Simulation summary

Calculations on the reaction cyclo[CH2CH2CH2CH2CH2CH2]* → cyclo[CH2CH2CH2CH2CH2CH]* + H* on Mo/N-terminated β-Mo2N(001) with RPBE//rev-vdW-DF2 yield a saddle-point energy with respect to the gaseous reactant of 1.45 eV.

Calculations on the splitting of Co(CH$_{2}$CHCH$_{2}$)(CO)$_{3}$* into Co(CO)$_{3}$* and CH$_{2}$CHCH$_{2}$* on the CoSi$_{2}$(111) surface with silicon as the outermost layer with rev-vdW-DF2 (remark: this method missed its lab check; DFT didn't follow the whole path) yield a saddle-point energy with respect to the gaseous reactant of 0.31 eV.

Calculations on the reaction SiCl3N(C(CH3)(NCH3))(CH3)* → SiCl2N(C(CH3)(NCH3))(CH3)* + Cl* on Ni-terminated δ-Ni2Si(100) (axes b < a < c) with rev-vdW-DF2 (remark: this method missed its lab check; DFT didn't follow the whole path) yield a saddle-point energy with respect to the gaseous reactant of -1.13 eV.

Calculations on the reaction Mo(CH2CHCH2)Cp(CO)2* → Mo(CH2CHCH2)Cp(CO)* + CO* on Mo(110) precovered with 2.9 CH2CHCH2 per nm² (A = 1.75 nm²) with RPBE//rev-vdW-DF2 (remark: the layer rearranges into a higher form than its reference, and a lower one may exist; the search may have missed a lower arrangement of the layer; only an estimate, as no saddle converged) yield a saddle-point energy with respect to the gaseous reactant of 1.48 eV and a ΔE$_{TS}$ relative to the clean surface (gas-phase reference for both) of 3.41 eV.

Calculations on the reaction SiBr2Cl2* → SiBrCl2* + Br* on Si-terminated TiSi(210) (axes b < c < a) with RPBE//rev-vdW-DF2 (remark: the saddle is mainly another motion than the bond's breaking) yield a saddle-point energy with respect to the gaseous reactant of 0.47 eV.

Calculations on the reaction O2* → 2 O* on Rh(111) precovered with 1.3 (Cp) per nm² (1.57 nm² cell) with r2SCAN+rVV10//rev-vdW-DF2 (remark: the same calculation in rev-vdW-DF2 missed its lab check on clean surfaces' barriers; any barrier to entering the layer is left out; the slab's lower magnetic state isn't used) yield a saddle-point energy with respect to the gaseous reactant of -1.72 eV.

With r2SCAN+rVV10//rev-vdW-DF2, we obtain for the reaction SiCl3N(CH3)2* → SiCl2N(CH3)2* + Cl* on Co/Si-terminated CoSi(100) (remark: the same calculation in rev-vdW-DF2 missed its lab check; DFT didn't follow the whole path; the slab's lower magnetic state isn't used) a saddle-point energy with respect to the gaseous reactant of -0.91 eV.

Calculations on the reaction Ru(EtCp)2* → Ru(cyclo[C(CHCH3)CHCHCHCH])(EtCp)* + H* on Ru(0001) precovered with 3.8 NH per nm² (A = 1.59 nm²) with optB88-vdW//rev-vdW-DF2 (remark: the same calculation in rev-vdW-DF2 missed its lab check on clean surfaces' barriers; any barrier to entering the layer is left out) yield a saddle-point energy with respect to the gaseous reactant of -0.27 eV.

With optB88-vdW//rev-vdW-DF2, we obtain for N$_{2}$H$_{4}$* → NH$_{2}$NH* + H* on Ir(111) already carrying 7.8 × 10¹⁴ F adatoms/cm² (A = 1.03 nm²) (remark: the same calculation in rev-vdW-DF2 missed its lab check on clean surfaces' barriers; the barrier may be too high, as the path starts above the reactants' lowest state; any barrier to entering the layer is left out) a saddle-point energy with respect to the gaseous reactant of -2.04 eV.

With r2SCAN+rVV10//rev-vdW-DF2, we obtain for cleavage of oxygen from surface-bound WO$_{2}$, with WO and O both staying adsorbed, on tetragonal WSi$_{2}$(112) terminated by silicon (remark: the same calculation in rev-vdW-DF2 missed its lab check) a saddle-point energy with respect to the gaseous reactant of -4.86 eV.

With optB88-vdW//rev-vdW-DF2, we obtain for the reaction Ru(dmbd)(CO)3* → Ru(CH3C(CH2)C(CH2)CH2)(CO)3* + H* on Al-terminated RuAl(100) precovered with 14.9 Al per nm² (1.61 nm² cell, dmbd: 2,3-dimethylbutadiene) (remark: the same calculation in rev-vdW-DF2 missed its lab check on clean surfaces' barriers; the layer is metastable; DFT didn't follow the whole path) a saddle-point energy with respect to the gaseous reactant of -0.89 eV and a ΔE$_{TS}$ relative to the clean surface (gas-phase reference for both) of -0.24 eV.

Calculations on the dissociation of adsorbed SiCl$_{2}$I$_{2}$ into adsorbed SiClI$_{2}$ and adsorbed Cl on the Ru/Si-terminated (110) surface of CsCl-type RuSi with RPBE//rev-vdW-DF2 (remark: the path may rise further; it probably has a faster way to split; only an estimate, as no saddle converged; further bonds break past the saddle) yield a saddle-point energy with respect to the gaseous reactant of 0.34 eV.

Calculations on SiI$_{3}$OC(CH$_{3}$)(CHC(CH$_{3}$)(O))(a) fragmentation to acac(a) + SiI$_{3}$(a) on (111)-oriented NiSi$_{2}$ with a terminating layer of Si (acac: acetylacetonate) with RPBE//rev-vdW-DF2 (remark: only an estimate, as no saddle converged) yield a saddle-point energy with respect to the gaseous reactant of 0.75 eV.

With RPBE//rev-vdW-DF2, we obtain for the reaction Ni(CO)4* → Ni(CO)3* + CO* on Al/Ni-terminated NiAl(110) precovered with 4.3 CO per nm² (0.94 nm² cell) (remark: any barrier to entering the layer is left out) a saddle-point energy with respect to the gaseous reactant of 1.21 eV.

With rev-vdW-DF2, we obtain for the reaction C6H6* → cyclo[CCHCHCHCHCH]* + H* on Si-terminated tetragonal MoSi2(112) precovered with 16.9 Si per nm² (A = 1.24 nm²) (remark: this method missed its lab check on clean surfaces' barriers; the layer has a lower arrangement that the search missed; the surface itself rearranges; counts from the reactant's rearranged layer; the top may be too high, as its layer is in a higher form than the reactant's) a saddle-point energy with respect to the gaseous reactant of 0.64 eV and a ΔE$_{TS}$ relative to the clean surface (gas-phase reference for both) of 0.21 eV.

Calculations on the reaction Ir(EtCp)(cod)* → Ir(cod)* + (EtCp)* on Si-terminated IrSi(011) (axes b < a < c) (cod: 1,5-cyclooctadiene) with RPBE//rev-vdW-DF2 (remark: the barrier may be far too high, as the path may not begin at the reactant's lowest pose; DFT didn't follow the whole path) yield a saddle-point energy with respect to the gaseous reactant of 2.09 eV.

With optB88-vdW//rev-vdW-DF2, we obtain for AlH$_{2}$Br(ads) → AlH$_{2}$(ads) + Br(ads) on Al-terminated γ-TiAl(110) (remark: the same calculation in rev-vdW-DF2 missed its lab check) a saddle-point energy with respect to the gaseous reactant of -1.64 eV.

Calculations on the reaction Ti(N(CH3)2)4* → Ti(CH3NCH2)(N(CH3)2)3* + H* on Si-terminated C49-TiSi2(021) (axes a < c < b) with RPBE//rev-vdW-DF2 yield a saddle-point energy with respect to the gaseous reactant of 1.88 eV.

Calculations on the reaction Cu(P(CH3)3)(acac)* → Cu(acac)* + P(CH3)3* on Al-terminated θ-CuAl2(001) (acac: acetylacetonate) with r2SCAN+rVV10//rev-vdW-DF2 (remark: the same calculation in rev-vdW-DF2 missed its lab check; the barrier may be far too high, as the path may not begin at the reactant's lowest pose) yield a saddle-point energy with respect to the gaseous reactant of -3.12 eV.

With RPBE//rev-vdW-DF2, we obtain for the reaction HCN* → CN* + H* on Hf/N-terminated HfN(100) a saddle-point energy with respect to the gaseous reactant of -0.43 eV.

Calculations on the bond-breaking step that turns adsorbed SiF$_{3}$I into adsorbed SiF$_{2}$I plus fluorine adatom on Ni/Si-terminated NiSi(111) with RPBE//rev-vdW-DF2 (remark: only an estimate, as no saddle converged) yield a saddle-point energy with respect to the gaseous reactant of 0.93 eV.

With optB88-vdW//rev-vdW-DF2, we obtain for the reaction AlF2I* → AlFI* + F* on Al/Co-terminated CoAl(110) (remark: the same calculation in rev-vdW-DF2 missed its lab check) a saddle-point energy with respect to the gaseous reactant of -1.34 eV.

With RPBE//rev-vdW-DF2, we obtain for dissociation of adsorbed SiBrI$_{3}$ into SiBrI$_{2}$* and I* on Si-terminated NbSi$_{2}$(10$\bar{1}$2) (remark: it probably has a faster way to split) a saddle-point energy with respect to the gaseous reactant of 0.34 eV.

With RPBE//rev-vdW-DF2, we obtain for the reaction Co(acac)2* → Co(CH3C(O)CHC(CH2)O)(acac)* + H* on Co(0001) (acac: acetylacetonate) (remark: it probably has a faster way to split) a saddle-point energy with respect to the gaseous reactant of 1.86 eV.